First-principles data

OH-terminated amorphous SiO2 (4.1 OH nm⁻²), etch step (*O)2SiF2 + CH2F2(g) → (*O)SiF3 + *OCH2F (CH2F2 breaking the Si-O back bond; once the site has reacted with 1 HF), fourfold-coordinated Si, initially 1.57/1.58 Å from its F neighbors and 1.60/1.61 Å from its O neighbors, 1.61 Å bond dissociates, 1.45 nm² simulation cell by HSE06-D3(BJ)//r²SCAN+rVV10 with a ωB97M-V cluster correction (remark: not checked against measurements; one patch of a glass that a learned potential made; one site of one small amorphous model; the surface is metastable, as it has a lower form) → adsorption energy E_ads before reaction (negative = exothermic) -0.45 eV, reaction energy from separated reactants to product -0.40 eV
low-density a-InGaZnO4 (ρ = 5.24 g/cm³), O atom (of those within 4 Å) whose 1s level changes most at an O vacancy (charge 0) by HSE06 on r²SCAN geometries (remark: such values missed their lab check; a learned potential made the glass; some sites aren't minima in HSE06; some sites include a lasting rearrangement of the glass) → mean abs(C_Q) of ¹⁷O bonded to 1 In and 2 Ga (5 sites) 5.14 MHz, size of the quadrupole coupling C_Q of ¹⁷O (mean over the 7 sites where it's bonded to 1 In, 1 Ga and 1 Zn) 4.63 MHz